crystal; system; method; remark; result
rearranged form of bare monoclinic HfO2(001); one impact of a neutral 25 eV Ar atom, incident along the normal, on a line that passes 1.65 Å from O 0.1 Å below the top and 1.17 Å from O 1.7 Å below the top, slab at 0 K, at the moment of the greatest force on the projectile; RPBE on r²SCAN geometries; "not checked against measurements; one trajectory, not a mean"; potential energy (relative to the slab at rest and the projectile far away) 8.45 eV
amorphous SiO2 with 4.1 OH per nm²; "band of the O-H stretch of hydrogen-bonded OH bonded to Si (the highest in wavenumber of 3 such; one mode per cell) at the reacting site after the step O-H* + SiMe3(NC4H8) → O-SiMe2(NC4H8)* + CH4, 1.5 nm² cell"; rev-vdW-DF2; "one small patch, and a learned potential made the glass; the product may have lower forms"; mean length of the stretching bonds 0.997 Å